Within r2SCAN, a Ga atom (neighbours O at 1.82, 1.83 and 1.92 Å; nearest metal Zn at 2.85 Å; 1.75 Å from the defect) with the most spin in its sphere at an O vacancy holding one H (charge 0; as H on metal; the missing O was bonded to 1 In, 1 Ga and 1 Zn; nearest metals In at 1.5 Å, Ga at 1.8 Å, Zn at 2.2 Å, Zn at 3.4 Å and Zn at 3.5 Å) in low-density amorphous InGaZnO₄ (5.24 g/cm³) (remark: a learned potential made the glass; this form is never the stable one in HSE06) is found to have a s-channel spin population in the atom's projector augmented-wave sphere of 0.072 electrons, a p-orbital spin population in the atom's PAW sphere of 0.078 electrons and a spin-up minus spin-down d occupation in the atom's PAW sphere of 0.013 electrons.